DFT results

RPBE//rev-vdW-DF2 run on reaction Mo(NH3)Cp2* → Mo(NH2)Cp2* + H* on Mo/N-terminated β-Mo2N(001) (remark: an adsorbate's ring lies on the surface, and has nearly left its metal) finished: activation energy from the adsorbed reactant = 0.95 eV
r2SCAN+rVV10 run on α-cristobalite SiO2(101) surface with 4.9 single silanol groups per nm², gain peak (mostly the antisymmetric C-H stretch of CH3 bonded to O) in the infrared difference spectrum (after less before, reacting groups only, field normal to the surface, 20 cm-1 line width) of the step O-HfCl3* + MeOH → O-HfCl2(OMe)* + HCl (earlier: HfCl4 binds at O-H and loses Cl as HCl), 1.6 nm² surface cell (remark: not checked against measurements; the product may have lower forms) finished: IR intensity gain per cell, expressed as a single line of equal peak height = 9.1 km/mol
harmonic transition-state theory on optB88-vdW//rev-vdW-DF2 run on conversion of adsorbed Hf(NH)Br4 to adsorbed Hf(HBr)NBr3 on the Hf/N-terminated HfN(100) surface (remark: the same calculation in rev-vdW-DF2 missed its lab check on barriers; no saddle was found on the path) finished: decadic logarithm of the forward rate coefficient in s⁻¹ at 200 °C = -9.4, decadic logarithm of the forward rate coefficient in s⁻¹ at 300 °C = -5.3, decadic logarithm of the forward rate coefficient in s⁻¹ at 400 °C = -2.3
GGA-PBEsol run on diffusion of the interstitial O along the coincidence interface of Al3Sc(111) with Ti(0001), near-coincidence match 1:4, rotated through 0°, Ti layer strained in plane by -1.6% and -1.6% (remark: the same calculation in r2SCAN missed its lab check; an idealized interface; the defect probably lies lower away from the interface) finished: E_segr vs the same defect in bulk Al3Sc (<0 = bound) = -1.63 eV
HSE run on corundum (aluminium oxide), Fe interstitial (Fe(i)), overall spin moment 1 μB when the defect charge is -1, 2 μB when it is -2 (remark: one charge is never the lowest (negative U); the spin is unsure; a lower electronic state was found; from an extrapolated curve; such values missed their lab check) finished: E(q = -2, Req of q = -1) − E(q = -2, Req of q = -2) = 2.61 eV
DD-r2SCAN run on baddeleyite-type hafnium dioxide, N–Ta defect pair (NO–TaHf), O site with 3 Hf ligands, mean bond length 2.08 Å, net spin moment 0 μB when the charge is +2 and 1 μB when it is +1 (remark: one charge is never the lowest (negative U)) finished: (+/2+) level relative to the valence band maximum = 1.67 eV, (+/2+) level's depth below the conduction band minimum = 4.91 eV
HISS run on O vacancy with added NH near the interface of amorphous Al2O3 on ZnO(11-20), in the amorphous Al2O3, 0.5 Å away from interface 1 (remark: one site in one model; a metastable level in HSE06; the passivant doesn't stay bonded at the defect; its depth differs with its charge; the same calculation in HSE06 missed its lab check) finished: Fermi level position above the ZnO VBM where the stable charge state changes between +2 and +1 = 2.07 eV
RPBE//r2SCAN+rVV10 run on InF3 (bulk) (space group R-3c), etch reaction InF3(s) + 2 H2O(g) → InF(OH)2(g) + 2 HF(g) (remark: only r2SCAN+rVV10 has a lab check's verdict) finished: overall reaction energy, normalized per atom removed = 2.46 eV
r²SCAN run on Ni on the Cu site at the CSL interface between Al-terminated θ-CuAl2(001) and Ta-terminated TaN(0001) in the WC structure, one solute per 1.08 nm² of interface, lattice-matched at 3:15 surface cells with a 15° twist, mismatch strain of 0.1% and -3.7% taken up by TaN (remark: not checked against measurements; an idealized interface, with no sites tried inside the TaN; the host has moments that may be an artifact; the conductor would break within itself first; the fracture surfaces are metastable) finished: free surface segregation energy, bulk CuAl2 substitutional site → CuAl2 fracture surface (negative when surface-bound) = -0.07 eV
r²SCAN run on monoclinic ZrO2 (space group P21/c), Pt on Zr's site, net spin 1 μB at charge -3 and 0 μB at charge -4, in a metastable form at charge -4 (remark: one charge is never the lowest (negative U); it has rearranged away from the named sites; from an extrapolated curve; such values missed their lab check) finished: E(q = -4, Req of q = -3) − E(q = -4, Req of q = -4) = 1.37 eV, Huang-Rhys parameter for charge state -4, from the relaxed geometry of charge state -3 = 65
PBEsol on HSE06 geometries run on wurtzite GaN (space group P63mc), Mn on Ga's site next to interstitial F, charge +2, spin 1/2, about Cs symmetry, nucleus: F with 2 Ga at 1.91 Å and 1 N at 2.04 Å, part of the defect, 3.1 Å from the atom with the most spin (remark: may be spin-contaminated; in a test radical the isotropic part was over 25% off the all-electron value) finished: Fermi contact hyperfine constant for ¹⁹F = -60.5 MHz, anisotropic ¹⁹F hyperfine constant b (A∥ = a + 2b) = -28.2 MHz
PBE0-D3(BJ)/SMD//B3LYP-D4 run on aqueous cleavage of the Si-H bond of SiH2(CH3)-H (a cluster model of hydrogen-rich SiC or SiCO) by water, direct pathway with no adduct intermediate, in pure water, 3 extra water molecules treated explicitly (remark: this method missed its lab check) finished: ΔG of the reactant complex vs. separated reactants (25 °C) = 16.0 kJ/mol, Gibbs free energy of activation for Si–O bond formation, Si–H bond cleavage and 4 H transfers at 25 °C relative to the separated reactants = 126.9 kJ/mol, ΔG(separated reactants → product complex) at 25 °C = -43.9 kJ/mol
r2SCAN+rVV10 run on α-AlF3(01-12) at its fivefold site, reaction Al* + 3 F* + 2 CF3COOH(g) → Al vacancy + AlF(CF3COO)2(g) + 2 HF(g) at a top Al atom (originally bonded to 5 F), 1.92 nm² cell (remark: this method missed its lab check on which materials etch) finished: overall reaction energy, normalized per atom removed = 5.61 eV
HSE06 ΔSCF on r2SCAN+rVV10 geometries run on hydroxylated wurtzite ZnO(0001) (5.6 bridging OH/nm²), surface Zn atom (bonded to 4 O; 1.3 Å below the adsorbate-free surface's top heavy atom; one of 2 alike) beside the adsorbed product of the step O-H* + InCp → O-In* + CpH, adsorbed at an areal density of 0.92/nm² (remark: its lab check passed, but had no case like this; the slab has an unscreened polarization field; the slab's own field lowers the top's lines by roughly 0.2 eV against the substrate's; the product may have lower forms) finished: Zn 2p3/2 chemical shift referenced to the substrate's own Zn 2p3/2 line = 0.40 eV
rev-vdW-DF2 on r2SCAN+rVV10 geometries run on a-Zr2Al2O7, one Kr atom, at one supercell's bottleneck, with a closest Kr–O contact of 2.47 Å and its centre 0.98 Å from the nearest atom of the empty host (remark: not checked against measurements; a learned potential made the glass; bonds of the glass change; what the saddle joins is unconfirmed; the barrier is only a lower bound for its path; a lower path may be missing) finished: permeation barrier (highest point on the lowest-barrier path through the glass, relative to the free gas) = 5.75 eV, activation energy for diffusion, from the most stable site to the top of the easiest path through the glass = 3.72 eV
TASK on r2SCAN geometries run on 4H-SiC (P63mc) with a substitutional Mn concentration of 1.3×10²¹/cm³ (2.78% of Si lattice sites), neutral dopant in a periodic supercell, quasi-cubic site with 4 C neighbors, undoped r2SCAN lattice parameters, 3m site symmetry, without SOC (remark: not checked against measurements; another form is close in energy, and other methods may prefer it) finished: CBM weight on Mn = 20 %, CBM spin splitting (minority − majority) = -0.176 eV
PBEsol at r2SCAN's lattice run on bixbyite indium sesquioxide, C–Ga defect pair (CO–GaIn), charge +2, C1 symmetry, local vibrational mode: the 2nd highest of 3 found about its light atoms (remark: its lab check passed, but had no case like this) finished: vibrational frequency in the harmonic approximation = 1373 cm⁻¹
HSE run on HfSiO4 (hafnium(IV) silicate) (space group I41/amd, no. 141), Si–Si defect pair (SiHf–SiHf), charge +3, spin 3/2, about C1 symmetry, nucleus: Si with 4 O at 1.60 to 1.70 Å, 1.7 Å from the atom with the most spin (remark: the isotropic part lacks core polarization) finished: ²⁹Si Fermi contact term = 10.9 MHz, anisotropic ²⁹Si hyperfine constant b (A∥ = a + 2b) = -0.38 MHz
RPBE on r2SCAN geometries run on structurally rearranged model of a-Si3N4 with F and NH species, one impact of a neutral 25 eV H atom, θi = 0°, b = 1.77 Å from H at +0.7 Å and 1.30 Å from N at 0 Å relative to the top, T_slab = 0 K, at max force on the projectile (remark: not checked against measurements; one trajectory, not a mean; a learned potential made the glass) finished: system potential energy measured from that of the unperturbed target and the free projectile = 15.76 eV
r2SCAN ΔSCF on r2SCAN+rVV10 geometries run on bare InP(110) surface, As atom (bonded to 3 H, and to In of the surface) of intact adsorbed AsH3, adsorbed at an areal density of 0.68/nm² (remark: not checked against measurements) finished: As 3d5/2 CLS relative to As coordinated to 3 H in an isolated AsH3 molecule = -0.77 eV, As 3d5/2 initial-state shift vs. As bound to 3 H in AsH3(g) = 1.51 eV, final-state component ΔE_final of the As 3d5/2 shift from As bonded to 3 H in AsH3 gas = -2.28 eV
ωB97M-V/SMD//B3LYP-D4 run on third intermediate in the aqueous cleavage of the Si-O bond of SiF-O at a corner of the prism Si6O9, on the edge between its two triangles, whose other corners bear H (a cluster model of SiO2) by HF2⁻, 3 further explicit waters, etchant at 1 mol/L, associative path; at this point: adduct finished: Si-O Wiberg bond order (bond to the leaving group) = 0.30, IAO charge on the central Si atom = 1.94 e, charge of the departing O atom in the intrinsic atomic orbital basis = -0.85 e
r²SCAN run on an extra Au atom in amorphous La2O3, charge +1, mean over cells' lowest sites (remark: this method missed its lab check; a learned potential made the glass) finished: nearest-neighbor distance of Au = 1.99 Å
r2SCAN on r2SCAN+rVV10 geometries run on bare Ge(100), with buckled dimers (p(2×2)), C atom (bonded to H and 2 C; one of 2 alike) of intact adsorbed MgCp2, coverage 0.78 per nm² (remark: partly dissociated, with a bond stretched by over 18%) finished: Bader charge on C in the ground state = -0.04 e
r²SCAN run on luzonite Ga3AlAs4, Re replacing Ga (ReGa), ordered alloy (remark: the spin is unsure) finished: local magnetic moment on the Re atom in charge state -1, within its PAW sphere = 0.48 μB
r²SCAN run on interstitial O atom in the vicinity of the a-ZrO2/a-Al2O3 interface, distance to interface 1 = 0.9 Å, in a-Al2O3, local coordination 2 Al + 1 Zr at q = +2, 3 Al at q = -2 (remark: one site in one model; a metastable level in HSE06; the defect moves or rebonds away from this site; its depth differs with its charge; the same calculation in HSE06 missed its lab check) finished: (0/-1) charge transition level above the VBM of amorphous ZrO2 = 2.05 eV
r2SCAN-D4//ωB97X-D3(BJ) run on loss of the hmds ligand from gas-phase SiCl3(hmds) to give SiCl3, hmds: bis(trimethylsilyl)amido (remark: not checked against measurements) finished: ΔE_diss(0 K) = 4.41 eV
r²SCAN run on amorphous oxide of In and Zn in the atomic ratio 1:2, O atom (neighbours Zn at 1.92 Å (which has 3 O), In at 2.10 Å (5 O), Zn at 2.11 Å (5 O), In at 2.19 Å (5 O); 2.94 Å from the defect) at an O vacancy holding one H (charge +1; as H on metal; the missing O was bonded to 1 In and 3 Zn; nearest metals Zn at 1.9 Å, Zn at 1.9 Å, In at 2.4 Å, Zn at 2.8 Å and In at 3.0 Å) (remark: not checked against measurements; a learned potential made the glass; includes a lasting rearrangement of the glass; without the cell's charged background, about 0.2 eV higher per unit of positive charge; with the core hole its sign may differ) finished: initial-state ΔBE(O 1s) vs. the O mean in the defect-free film = 0.08 eV, initial-state contribution to the O 1s binding energy shift, referenced to the same atom with no defect present = -0.32 eV
LAK on r2SCAN geometries run on amorphous oxide of In and Ga in the atomic ratio 1:2, O atom (bonded to 2 In and 1 Ga; 2.93 Å from the defect) at interstitial H (charge -1; as a hydroxyl; nearest metals Ga at 2.4 Å, Ga at 2.5 Å, Ga at 2.8 Å, In at 2.9 Å and In at 3.2 Å) (remark: such values missed their lab check; a learned potential made the glass; metals trap two of the electrons, and in HSE06 such forms are almost never as stable as charge +1; includes a lasting rearrangement of the glass) finished: ¹⁷O C_Q = 4.86 MHz
one-shot HSE06 on r2SCAN+rVV10 orbitals and geometries run on a free-standing (0001) film of 7 cation layers cut from α (corundum, R-3c) Al2O3, indexed on a 4.8 × 4.8 × 13.0 Å cell, 2×2 cell, bare, doped with 2 Ca for Al and 1 O vacancy per 78 Å² cell, dopants in the outermost cation layer (remark: not checked against measurements; the k-mesh can miss a band edge) finished: vacuum level on the side nearer the dopants minus the valence band edge energy = 7.24 eV, far-side ionization potential (IP) = 6.04 eV, electron affinity (EA) at the face closest to the dopants = 2.35 eV, electron affinity Eea of the film face away from the dopants = 1.16 eV, calculated energy band gap (counting any surface states) = 4.89 eV
DD-RSH-CAM run on orthorhombic yttrium(III) fluoride (space group Pnma, no. 62), H replacing F (HF), 8d site, nearest neighbors 3 Y + 8 F, mean bond length 2.55 Å finished: shortest H–Y bond length, q = -3 = 2.07 Å, magnitude of the H displacement from its lattice site for defect charge -3 = 0.94 Å, shortest H–Y bond length, q = -4 = 2.08 Å, magnitude of the H displacement from its lattice site for defect charge -4 = 0.95 Å
r²SCAN run on added Co atom in a-TiSi2O6, charge state +2, averaged over the lowest-energy site in each cell (remark: this method missed its lab check; a learned potential made the glass) finished: nearest-neighbor distance of Co = 1.90 Å
r2SCAN on HSE06 geometries run on cubic yttrium(III) oxide (space group Ia-3, no. 206), N–vacancy defect pair (NO–VY), charge +1, spin 1/2, on the Y site with 6 O at a mean 2.28 Å, about C1 symmetry, nucleus: Y with 6 O at 2.22 to 2.44 Å and 1 N at 2.94 Å, 2.94 Å from the atom with the most spin finished: spin density integrated over the atom's Voronoi cell = 0.008 electrons